First-principles data

Compound & Space group & Case & Functional & Remark & E$_{vac}$ − E$_{CBM}$ [eV] \\
\hline
monoclinic Sr$_2$Bi$_2$O$_2$Te$_3$ (0 1 0) surface & C2/m & 4.2 Å thick layer & HISS+SOC & - & 3.2 \\
monoclinic CaGaI$_3$ (1 1 0) surface & C2/m & 12.9 Å thick layer & HSEsol & - & 2.5 \\
ScBiTe$_3$ & - & neutral scandium-on-bismuth antisite defect (ScBi) in a sheet, calculated in a cell of 35 atoms & N12 & doubtful & 4.2 \\
tetragonal Pb$_4$GeTe$_5$ (1 1 0) surface & I4 & 21.3 Å thick layer & rev-vdW-DF2 & - & 3.6 \\
tetragonal Zn$_2$GeTe$_4$ (1 0 1) surface & I$\bar{4}$2m & 16.0 Å thick layer & hybrid DFT (HSE06) & - & 4.1 \\
rhombohedral InGa$_2$AlO$_6$ (11$\bar{2}$0) surface & R$\bar{3}$ & 7.8 Å thick layer & DFT (LDA) & - & 5.5 \\
In5P2As3 & I-4m2 & (100) surface, 8.5 Å film & MVS & - & 3.7 \\
tetragonal Si$_4$CGe$_3$ (1 0 0) surface & I$\bar{4}$2m & 10.5 Å thick layer & hybrid DFT (HSE06) & - & 4.5 \\
AgAuCl4 & C2/c & sheet, 1 layer & HISS+SOC & - & 5.3 \\
trigonal BaMnPtO$_6$ (11$\bar{2}$0) surface & P312 & 5.1 Å thick layer & BLYP & - & 5.5 \\
orthorhombic AlSiP$_3$ (0 0 1) surface & Pnma & 12.1 Å thick layer & DFT (PBEsol) & - & 4.7 \\
tetragonal thorium nitride iodide & P4/nmm & two-dimensional crystal, 2-layer-thick film & r2SCAN+D3(BJ) & - & 3.1 \\
monoclinic PtGaS (1 0 0) surface & P2$_1$ & 11.0 Å thick layer & HISS & - & 4.9 \\
TiSe & P-6m2 & (11-20) surface, 6.7 Å film & HISS & - & 3.8 \\
tetragonal MgPt$_5$Ag$_2$ (1 0 0) surface & I4/mmm & 3.9 Å thick layer & r2SCAN+SOC & - & 4.9 \\
InAsS$_3$ & - & two-dimensional crystal & PBEsol+D3(BJ) & - & 4.8 \\